transition-state theory on rev-vdW-DF2//r²SCAN+rVV10 run on otherwise H-terminated Si(001)-(2×1) with rebonded SB steps, reaction GeH3SiH3(g) → GeH3* + SiH3* (dissociative adsorption) at two neighbouring rebonded atoms at a step's foot (bare Si and bare Si), cell cross-section 4.73 nm² parallel to the surface (remark: r2SCAN+rVV10 missed its lab check on barriers) finished: log10 of the number of barrier crossings per second per free site from the gas at 1 Torr, 400 °C = 4.2, log10 of the number of barrier crossings per second per free site from the gas at 1 Torr, 600 °C = 3.6, log10 of the number of barrier crossings per second per free site from the gas at 1 Torr, 800 °C = 3.2, log10 of the number of barrier crossings per second per free site from the gas at 1 Torr, 1000 °C = 3.0, lg(k/s⁻¹), adsorbed state → TS, at 400 °C = 10.6, lg(k/s⁻¹), adsorbed state → TS, at 600 °C = 11.0